Computed values

SrRhSi6 [P4/mmm] was studied in PET-MAD-S 1.6 (machine-learned potential) (remark: without LO-TO splitting), where its top optical phonon equals 440 cm⁻¹. Within HISS, Cu5Ag [P4/mmm, tetragonal] (at 10 GPa) (remark: without LO-TO splitting) is found to have a top optical phonon of 262 cm⁻¹. Within PET-OMat-S (machine-learned potential), Ag2LiSbS4 [I-4, tetragonal] (+1% strain applied along the [110] axis) (remark: without LO-TO splitting) is found to have a top optical phonon of 341 cm⁻¹. Within MACE-MPA-0 (machine-learned potential), CsKPdC2 [P3m1] (on the lattice of RbKPdC2) (remark: without LO-TO splitting) is found to have a top optical phonon of 1865 cm⁻¹. Within PET-OMat-S (machine-learned potential), ScHf4Ti [Amm2] (-1.2% biaxial strain in the (100) plane) (remark: without LO-TO splitting) is found to have a top optical phonon of 219 cm⁻¹. Within PET-OMAD-S (machine-learned potential), orthorhombic PdSi (under biaxial strain of -1% in the (001) plane) (remark: without LO-TO splitting) is found to have a top optical phonon of 384 cm⁻¹. RuRh2Zn [Cmmm] was studied in r2SCAN meta-GGA (remark: without LO-TO splitting), where its top optical phonon equals 241 cm⁻¹. Within DFT (PBEsol), GaBiO3 [Cm, monoclinic] (at 3 GPa) (remark: without LO-TO splitting) is found to have a top optical phonon of 645 cm⁻¹. Within HSE06 hybrid DFT, BaSb2O6 [P4/mmm, tetragonal] (under biaxial strain of -2% in the (001) plane) (remark: without LO-TO splitting) is found to have a top optical phonon of 947 cm⁻¹. NiTiSb [P63mc, hexagonal] was studied in DFT (PBEsol) (remark: without LO-TO splitting), where its top optical phonon equals 239 cm⁻¹. Within DFT (PBEsol), CoRuTa [P63/mmc, hexagonal] (at 3 GPa) (remark: without LO-TO splitting) is found to have a top optical phonon of 275 cm⁻¹. Cu2ScYO2S2 [P4mm, tetragonal] was studied in r²SCAN+D3(BJ)-ATM (remark: without LO-TO splitting), where its top optical phonon equals 572 cm⁻¹. Within SevenNet-0 (machine-learned potential), Ga3YN4 [Pmm2, orthorhombic] (in the InGa3N4 lattice) (remark: without LO-TO splitting) is found to have a top optical phonon of 637 cm⁻¹. Within PET-MAD-S 1.6 (machine-learned potential), VTiGe2Si2 [F222, orthorhombic] (remark: without LO-TO splitting) is found to have a top optical phonon of 370 cm⁻¹. Ag2CdVTe4 [I-42m] was studied in DFT (PBEsol) (remark: without LO-TO splitting), where its top optical phonon equals 275 cm⁻¹. MgZn3S2Te2 [R3m] was studied in DFT-LDA (remark: without LO-TO splitting), where its top optical phonon equals 343 cm⁻¹.